compound, symmetry, case, functional, remark, theoretical energy gap [eV], lab value
2H-GaAs, -, under biaxial strain of +1.2% in the (0001) plane, PBE, doubtful: the gap is so narrow that the bands may be crossed or inverted, 0.07, unstrained GaAs (phase not stated): band gap 1.42 eV (crystalline material)
ordered Cs0.5Na0.5SnCl3, P4/mmm, -, HSE06@PBE, -, 1.05, -
FeCrSiGe, P21, -, WC, -, 0.00, -
Co2InCu, Cm, -, BLYP, -, 0.00, -
WGeSi, I4mm, +1.12% [100]/[001] shear strain, revTPSS, -, 0.00, -
1T-HfSe2, P-3m1, under biaxial strain of +0.75% in the (0001) plane, GW (G0W0@LDA), -, 0.77, "unstrained HfSe2 (CdI2 type, P-3m1): band gap 1.13 eV (indirect, optical absorption)"
Zn2SSe, P3m1, at 1.5 GPa, GLLB-SC, -, 2.84, -
TaVWN3, Amm2, "under uniaxial strain of +2.4% in the [001] direction, other dimensions fixed", PBEsol, -, 0.00, -